[rev-vdW-DF2] tetragonal SrSc2S4 (I422): ΔEf = -1.90 eV per atom
[r²SCAN+SOC] Hf4RhCu (P4/mmm): ΔEf = -0.40 eV per atom
[rSCAN] GaAlBP3 (Imm2) (remark: doubtful: it includes the strain energy of another functional's geometry): ΔEf = -0.37 eV per atom
[DFT-PBEsol] tetragonal calcium nickel nitride (P42/mmc): ΔEf = -0.75 eV per atom
[DFT (LDA)] orthorhombic ordered LaAs0.75Sb0.25 (Cmmm): ΔEf = -1.45 eV per atom
[DFT-r2SCAN] Y3Al4Ge2 (P-62m): ΔEf = -0.65 eV per atom
[N12] hexagonal Ta3C2P (P63/mmc): ΔEf = -0.82 eV per atom
[DFT-r2SCAN] tetragonal VNiPt2 (P4/mmm): ΔEf = -0.45 eV per atom
[DFT-PBEsol] cubic Sr8N4Se (F-43m): ΔEf = -0.77 eV per atom
[MACE-MPA-0 (machine-learned potential)] NaRuO3 (P21/m): ΔEf = -1.31 eV per atom
[mBEEF] FeIr2Rh (I-4m2): ΔEf = -0.12 eV per atom
[SevenNet-l3i5 (machine-learned potential)] TaNb2Ru2N5 (P3m1): ΔEf = -0.37 eV per atom
[rVV10] monoclinic TiSe2I2 (C2/m): ΔEf = -0.86 eV per atom
[PET-OMAD-S (machine-learned potential)] TaZrC2 (Pmmn): ΔEf = -0.87 eV per atom
[DFT-r2SCAN] MnFe5P (P4/mmm) (remark: doubtful: it relaxed to a cell whose proportions differ from the given one's by over 8%): ΔEf = 0.03 eV per atom
[SevenNet-0 (machine-learned potential)] monoclinic potassium dititanate (C2/m): ΔEf = -2.74 eV per atom
[DFT (LDA)] orthorhombic ZrTiMoN3 (Imm2) (remark: doubtful: it includes the strain energy of another functional's geometry): ΔEf = -1.63 eV per atom
[DFT-HSE06] hexagonal AgLuZn (P-62m): ΔEf = -0.31 eV per atom
[DFT-r2SCAN] LaAgCdP2 (P3m1): ΔEf = -0.83 eV per atom
[PET-OMAD-S (machine-learned potential)] rhombohedral MgLaAg2 (R-3m): ΔEf = -0.22 eV per atom
[DFT-r2SCAN] monoclinic Rb2PdSeS (C2/m): ΔEf = -1.06 eV per atom
[MACE-MPA-0 (machine-learned potential)] orthorhombic NbSi4C2Ge3 (Imm2): ΔEf = 0.17 eV per atom
[DFT-PBEsol] tetragonal Sc2Pt2Ni2ZnIn (P-4m2): ΔEf = -0.69 eV per atom
[DFT-PBEsol] tetragonal SrRuIrGa2 (I-4m2): ΔEf = -0.36 eV per atom